CaTi2O4 (Cmcm), Ba substituting for Ca, 25% Ba by MGGAC => DOS within ~0.4 eV of E_F 0.394 states/eV per atom